formula  symmetry  system  functional  surface energy [J/m2]
orthorhombic AlMnTa  Cmcm, #63  (011)-oriented surface  r²SCAN  2.5
tetragonal AlBCuN₄P  I4̄, #82  (100)-oriented surface  r²SCAN  2.4